[B3LYP] Ge2Mg2Se2STe (space group Cm, no. 8) (remark: doubtful: it includes the strain energy of another functional's geometry): mixing energy relative to Ge2Mg2S3Te and Ge2Mg2Se3Te in the Cm structure = 7.725 meV/atom